Computed values

At the r2SCAN level, an O atom (bonded to 1 Ga and 2 Zn; 3.60 Å from the defect) at an O vacancy holding one H (charge +1; as H on metal; the missing O was bonded to 3 In and 1 Zn; nearest metals In at 2.1 Å, In at 2.1 Å, In at 2.5 Å, Zn at 2.7 Å and Ga at 3.1 Å) in InGaZnO4 quenched into the amorphous state at 3 K ps⁻¹ (remark: not checked against measurements; a learned potential made the glass; without the cell's charged background, about 0.2 eV higher per unit of positive charge; with the core hole its sign may differ) shows an initial-state O 1s core-level binding energy shift relative to the O average in the defect-free film of -0.23 eV and an initial-state ΔBE(O 1s) vs. the same atom without the defect of 0.06 eV.

According to r2SCAN, an O atom (bonded to 3 In; to 4 In without the defect; 3.31 Å from the defect) at an O vacancy (charge +2; the missing O was bonded to 3 In and 1 Ga; nearest metals Ga at 2.1 Å, In at 2.5 Å, In at 2.5 Å, In at 2.7 Å and In at 3.3 Å) in amorphous indium gallium zinc oxide with an atomic ratio of In:Ga:Zn = 3:1:1 (remark: not checked against measurements; a learned potential made the glass; without the cell's charged background, about 0.2 eV higher per unit of positive charge; with the core hole its sign may differ) has an initial-state O 1s core-level binding energy shift relative to the O average in the defect-free film of -0.09 eV and an initial-state ΔBE(O 1s) vs. the same atom without the defect of -0.07 eV.